Computed values

[HSE06 ΔSCF on r²SCAN+rVV10 geometries] clean surface of InGaZnO4 in the amorphous phase, In atom (in C4H10In; bonded to 2 C, and to 2 O of the surface) of reacted InEt3 (split into C4H10In (on O) and C2H5 (on In)), coverage 0.86 × 10¹⁴ cm⁻² (remark: its lab check passed, but had no case like this; one small patch, and a learned potential made the glass; other products may be lower): binding energy offset of the indium 3d5/2 photoemission peak from the substrate's own peak = -0.26 eV
[r²SCAN ΔSCF on r²SCAN+rVV10 geometries] pristine InP (110) facet, surface In atom (bonded to 3 P, and to Cl of the adsorbate; 0.4 Å below the adsorbate-free surface's top heavy atom; one of 2 alike) beside intact adsorbed HfCl4, coverage 0.68 × 10¹⁴ cm⁻² (remark: its lab check passed, but had no case like this): binding energy offset of the indium 3d5/2 photoemission peak from the substrate's own peak = 0.07 eV, In 3d5/2 core-level shift excluding final-state screening, relative to the same line of the substrate = -0.15 eV, final-state term of ΔE_B(In 3d5/2) relative to the substrate peak = 0.22 eV
[HSE06 ΔSCF on r²SCAN+rVV10 geometries] fluorinated bixbyite In2O3(111), with 10.1 F per nm², surface In atom (bonded to 3 F and 3 O; 1.8 Å below the surface's top heavy atom) (remark: its lab check passed, but had no case like this; one of several forms of this termination): binding energy offset of the indium 3d5/2 photoemission peak from the substrate's own peak = 0.07 eV